- HgCdGeS₄ (space group #7): HSE06+D3 average volume per atom 23 Å^3/atom
- CrFeCo₃RhSi₂ (space group #25): r2SCAN meta-GGA largest site-resolved magnetic moment 3.09 Bohr magnetons, saturation magnetic polarisation J_s 1.26 T, absolute spin polarisation at the Fermi level 100 %, energy of the lowest non-ferromagnetic order relative to the ferromagnetic state 74 meV per magnetic atom
- NaLi₆CaCo₁₀Al₁₂ (space group #99): r2SCAN meta-GGA average volume per atom 16 Å^3/atom
- LiSbTe2 (space group R-3m), neutral Sb vacancy, Sb-rich: r2SCAN+rVV10 formation enthalpy 1.2 eV
- SiSe₂ (space group #137): HSE06+D3 E_form -0.5 eV/atom [experimental value: SiSe2 (phase not stated): formation enthalpy -177.6 kJ/mol (single crystal, 298.15 K, fluorine combustion calorimetry)]
- Sc3Al5O12 (space group Ia-3d), (100) surface, another cut: r2SCAN meta-GGA (remark: may be polar) E_surf 2.6 J/m^2
- Nb₄O₉(O₂) (space group #1): r2SCAN meta-GGA average volume per atom 12 Å^3/atom
- TiIBr (space group R3m): HSE06+D3 theoretical E_g^dir 2.53 eV, theoretical E_g^SOC 2.23 eV, mass density 4.94 g/cm3, decomposition energy (negative if stable) 19 meV per atom
- Zr2Al5Ge (space group Cmmm): DFT (PBEsol) average volume per atom 17 Å^3/atom
- K₂VTe₃O₁₂ (space group #166): r2SCAN+rVV10 effective mass of electrons 1.19 m_e
- LiWSbO6 (space group P-421m): r2SCAN meta-GGA K_0 121 GPa
- Sm5Pt2Sb (space group I4/mcm): r2SCAN meta-GGA (remark: 4f moments left out) magnetization M 0.0 Bohr magnetons per atom
- CaPb₃ (space group #221): r2SCAN meta-GGA E_form -0.4 eV/atom
- Cu₃Cd₂Zn₂Al₃Te₈Se₂ (space group #5), Hᵢ: r2SCAN, against HSE06's band edges donor CTL below the CB minimum 0.99 eV, acceptor CTL w.r.t. VBM 0.69 eV, ionization energy of the deepest defect level, measured from the nearer band edge 0.69 eV, formation energy of H_i⁺ at the VBM 1.21 eV
- Ca₂PdSe (space group #166): r2SCANh E_form -1.4 eV/atom
- GeAs₂O₇ (space group #2): r2SCAN+rVV10 electron DOS mass 0.44 m_e, density of states effective mass of holes m_dh 6.60 m_e, closest approach in energy of the next band to the lowest conduction band in the vicinity of the CBM 0.57 eV, minimum directional electron effective mass 0.42 m_e, effective electron mass m_n* in the direction of largest mass 0.50 m_e, splitting between the spin-up and spin-down conduction band minima 0.00 eV
- Na₄B₂O₅ (space group #15), (111̄) slab: r2SCAN meta-GGA (remark: perhaps lowered by a distortion) E_surf 0.3 J/m^2
- LaTi₃NbN₅ (space group #59), (103) slab: r2SCAN meta-GGA E_surf 1.2 J/m^2
- TiV₁₂N₃ (space group #2): r2SCAN meta-GGA theoretical E_g 0.0 eV
- FeCoAs (space group #216), (331) slab: r2SCAN meta-GGA E_surf 1.7 J/m^2
- Tl₂WO₄ (space group #2), (100) slab: r2SCAN+rVV10 E_surf 0.3 J/m^2
- Rb₄Tl₂PbHg₈CdS₁₆ (space group #22), Agᵢ: r2SCAN+rVV10 E_bind (single Ag interstitial) -0.28 eV, lattice volume expansion due to a single silver interstitial 28.1 Å^3
- Be₂Zn (space group #227): r2SCAN meta-GGA theoretical E_g 0.0 eV
- Rb₆Bi₇Te₁₄ (space group #164), (0001) slab: r2SCAN+rVV10 workfunction 6.0 eV
- Hg₃Te₂F₂ (space group #199): r2SCAN+rVV10 mass density 8.40 g/cm3, decomposition energy (negative if stable) 61 meV per atom, E_coh 2.11 eV/atom
- SrSc₆Hf₇N₁₄ (space group #148): r2SCAN meta-GGA theoretical E_g 0.0 eV
- Pr₂PdHfO₇ (space group #74), neutral V_O, μ_O at the O-rich limit: r2SCAN meta-GGA formation enthalpy 2.1 eV
- ScZr₅ZnSb (space group #71): r2SCAN meta-GGA shear modulus G 48 GPa, Young modulus 125 GPa
- Na3Sr2TaO6 (space group Fddd), (010) surface: r2SCAN meta-GGA E_surf 0.6 J/m^2
- Mg₄Po₃Se (space group #121), (001) slab: r2SCAN meta-GGA E_surf 0.5 J/m^2
- In2Ga13RhO24 (space group P1): r2SCANh E_form -2.0 eV/atom
- Ca3MgCdO5 (space group Cm): HSE06 hybrid DFT smallest HSE06 direct gap between the first and second conduction bands near the band edge (up to 5 eV) 2.86 eV